Calculated properties

compound, space group, case, theory, remark, Seebeck coefficient at 600 K and a carrier concentration of 1e+18 cm⁻³ [μV K⁻¹], Seebeck coefficient at 600 K and a carrier concentration of 1e+19 cm⁻³ [μV K⁻¹], Seebeck coefficient at 600 K and a carrier concentration of 1e+20 cm⁻³ [μV K⁻¹], Seebeck coefficient at 600 K and a carrier concentration of 1e+21 cm⁻³ [μV K⁻¹]
Cs2SnAs2, Ibam, p-type carriers, r²SCAN + spin-orbit coupling, "The undoped crystal's own electrons and holes change the coefficient by 10 μV/K or more up to 10¹⁸ per cm³ at 900 K, and the second set's often at heavier doping and lower temperature too. Those values hang on the gap, and on giving electrons and holes the same relaxation time. r2SCAN usually makes a gap too narrow. HSE06 gives these bands a gap of 1.68 eV", 610, 413, 226, 93
SrSb2F12, P-1, holes, HSE06 + spin-orbit coupling, "The holes are so heavy that they may hop rather than move in bands, which the calculation assumes", 865, 667, 469, 273
Mg6SnO8, Fm-3m, p-type carriers, HSE06 + spin-orbit coupling, -, 802, 604, 405, 206
beta-quartz-type beryllium fluoride, -, p-type carriers, r²SCAN + spin-orbit coupling, "The holes are so heavy that they may hop rather than move in bands, which the calculation assumes", 896, 697, 499, 300
ordered Mg0.25Zn0.75S, Pm, p-type carriers, HSE06 + spin-orbit coupling, -, 682, 484, 292, 128
Ti2TeSe6, C2/m, p-type carriers, r²SCAN + spin-orbit coupling, "The undoped crystal's own electrons and holes change the coefficient by 10 μV/K or more up to 10¹⁹ per cm³ at 300 K, up to 10²⁰ at 600 K and up to 10²⁰ at 900 K, and the second set's often at heavier doping and lower temperature too. Those values hang on the gap, and on giving electrons and holes the same relaxation time. r2SCAN usually makes a gap too narrow. HSE06 gives these bands a gap of 0.38 eV", 10, 29, 112, 65
ordered Cd0.5Zn0.5S, P-4m2, p-type carriers, r²SCAN + spin-orbit coupling, -, 662, 464, 274, 124
Cs2Pd3Se4, Fmmm, electrons, r²SCAN + spin-orbit coupling, "The undoped crystal's own electrons and holes change the coefficient by 10 μV/K or more up to 10¹⁸ per cm³ at 900 K, and the second set's often at heavier doping and lower temperature too. Those values hang on the gap, and on giving electrons and holes the same relaxation time. r2SCAN usually makes a gap too narrow. HSE06 gives these bands a gap of 1.80 eV", -723, -525, -327, -133
Na2BaMg(PO4)2, P-3, p-type carriers, r²SCAN + spin-orbit coupling, -, 841, 643, 444, 246
MgPdPt2O6, Cmmm, p-type carriers, HSE06 + spin-orbit coupling, -, 718, 519, 322, 126
Sr3Zr2O7, I4/mmm, holes, r²SCAN + spin-orbit coupling, -, 747, 549, 354, 182
ordered Ga0.875Al0.125As, F-43m, p-type carriers, r²SCAN + spin-orbit coupling, -, 558, 362, 187, 79